When Pb-doped GaAs (F-43m, 3.4×10²⁰ cm⁻³, 1.56% of Ga sites substituted) (neutral dopants arranged periodically, cell fixed to the undoped r2SCAN cell) is calculated with r2SCAN meta-GGA (remark: not checked against measurements), the calculated lattice-strain component of ΔEg upon doping is -0.063 eV.